Simulation summary

Task: estimate the r²SCAN result for intermetallic ZrPd6Pt5 (space group Immm).
Answer: nearest-neighbour Pt–Pt distance 2.74 angstrom, nearest-neighbour Pd–Pd distance 2.77 angstrom, minimum Pd–Pt interatomic distance 2.78 angstrom and minimum Zr–Pd interatomic distance 2.78 angstrom

Q: What does r²SCAN+rVV10 give for Rb3MnSc2Se6 (space group C2/m)?
A: The average Bader charge of Rb is 0.77 e, the average Bader charge of Mn is 1.24 e, the average Bader charge of Sc is 1.82 e and the average Bader charge of Se is -1.20 e.

Task: estimate the HSE06 result for Cu13TiSb3S16 (space group P-43n).
Answer: calculated electronic band gap 0.90 eV

Q: What does r²SCAN+rVV10 give for CHCuN7 (space group P212121)?
A: The K0 is 27 GPa.